Calculated properties

Within PBEsol on HSE06 geometries, N on a lattice site (NGe) in germanium (at the measured lattice, charge 0, spin 1/2, about C3v symmetry, nucleus: Ge with 4 Ge at 2.45 to 2.46 Å, 8.26 Å from the atom with the most spin, mean of 6 alike) (remark: probably depends on the cell's size; sensitive to the k-mesh; rough, as it's sensitive to the k-mesh; the isotropic part lacks core polarization) is found to have an a_iso(⁷³Ge) of -9.62 MHz and an anisotropic ⁷³Ge hyperfine coupling constant b (A∥ = a + 2b) of -0.19 MHz.
Within DD-PBE0 on HSE06 geometries, a germanium–silicon divacancy (VGe–VSi) in zinc-blende Si0.5Ge0.5 (F-43m) (an ordered alloy, charge -1, spin 1/2, about C1 symmetry, nucleus: Ge with 3 Si at 2.39 to 2.41 Å, with the most spin) (remark: the ground state is unsure; sensitive to the k-mesh; rough, as it's sensitive to the k-mesh; the isotropic part lacks core polarization) is found to have an a_iso(⁷³Ge) of -81.0 MHz and an anisotropic ⁷³Ge hyperfine coupling constant b (A∥ = a + 2b) of -10.0 MHz.
Within HSE06 hybrid DFT, the vacancy-H pair (v_Ge–H_i) in rutile germanium oxide (charge -2, spin 1/2, about Cs symmetry, nucleus: Ge with 6 O at 1.76 to 1.97 Å, 1.91 Å from the atom with the most spin) (remark: the isotropic part lacks core polarization) is found to have an a_iso(⁷³Ge) of 10.3 MHz and an anisotropic ⁷³Ge hyperfine coupling constant b (A∥ = a + 2b) of 0.34 MHz.
The Ge-O pair (Ge_Si–O_i) in α-quartz silicon(IV) oxide (charge +1, spin 1/2, about C1 symmetry, nucleus: Ge with 4 O at 1.69 to 1.93 Å, part of the defect, 1.93 Å from the atom with the most spin) was studied in HSE06 hybrid DFT (remark: the isotropic part lacks core polarization), where its a_iso(⁷³Ge) equals 3.01 MHz and its anisotropic ⁷³Ge hyperfine coupling constant b (A∥ = a + 2b) equals -0.10 MHz.